Calculated properties

According to PBEsol+DMFT, a two-dimensional (2D) nanosheet of tetragonal MnFeS2 (P-4m2) (1-layer) has a max. long-lived d moment (PM state) of 2.622 Bohr magnetons and a largest unscreened (instantaneous) d-shell local moment of 3.122 Bohr magnetons. At the PBEsol+DMFT level, cubic MnFeNiGa (F-43m) shows a max. long-lived d moment (PM state) of 3.075 Bohr magnetons and a largest unscreened (instantaneous) d-shell local moment of 3.340 Bohr magnetons. According to PBEsol+DMFT, tetragonal LaNbPO (P4/nmm) has a max. long-lived d moment (PM state) of 0.166 Bohr magnetons, a largest unscreened (instantaneous) d-shell local moment of 1.721 Bohr magnetons and an effective mass enhancement of 1.139. At the PBEsol+DMFT level, oxygen on the nitrogen site in tetragonal CaCo2B2N (I4/mmm) (1/5 substitution) shows a max. long-lived d moment (PM state) of 0.296 Bohr magnetons and a largest unscreened (instantaneous) d-shell local moment of 1.431 Bohr magnetons.